Calculated properties

We ran r²SCAN+D3(BJ) on NaLi3H4Se4 in C2 (remark: doubtful: it includes the strain energy of another functional's geometry) and found that its enthalpy of formation is -0.73 eV/atom. We ran r²SCAN on CsLi2TeBr in I4mm and found that its enthalpy of formation is -1.54 eV/atom. We ran r²SCAN on Ti3Se3S2Te in P1 (remark: doubtful: it includes the strain energy of another functional's geometry) and found that its enthalpy of formation is -1.29 eV/atom. When YAgIn5 in P4/mmm is calculated with r²SCAN+SOC, the enthalpy of formation is -0.30 eV/atom. We ran HSE06 on MgZr2Sn in P4/mmm (remark: doubtful: it includes the strain energy of another functional's geometry) and found that its enthalpy of formation is -0.34 eV/atom. We ran TPSS on HgSb2S4 in C2/m (remark: doubtful: it includes the strain energy of another functional's geometry) and found that its enthalpy of formation is -0.24 eV/atom. When CsInSe in C2/m is calculated with PET-OMat-S (machine-learned potential) (remark: doubtful: it relaxed to a cell whose proportions differ from the given one's by over 8%), the enthalpy of formation is -0.76 eV/atom. We ran PBEsol on Sb2SiO5 in Cmc21 and found that its enthalpy of formation is -1.87 eV/atom. We ran PBEsol on Ge5S2Se2Te in R3m and found that its enthalpy of formation is -0.22 eV/atom. We ran LDA on HfW2NbSi4 in Pm (remark: doubtful: it includes the strain energy of another functional's geometry) and found that its enthalpy of formation is -0.40 eV/atom. We ran MACE-MPA-0+D3(BJ) (machine-learned potential) on C2HgN2S2 in P21/c and found that its enthalpy of formation is 0.20 eV/atom. In the lab, C2HgN2S2 (C2/m) shows a formation enthalpy of 50.2 kcal/mol. We ran PET-OMat-S (machine-learned potential) on WMoN2 in Amm2 and found that its enthalpy of formation is -0.31 eV/atom. We ran PBEsol on Mg3BeSe4 in P-43m and found that its enthalpy of formation is -1.07 eV/atom. When HfV3S6 in R-3 is calculated with PBEsol, the enthalpy of formation is -1.01 eV/atom. We ran HSE06 on CdMg2Se3 in Immm and found that its enthalpy of formation is -1.12 eV/atom. When RuPt5 in Cmmm is calculated with SOGGA11, the enthalpy of formation is 0.02 eV/atom.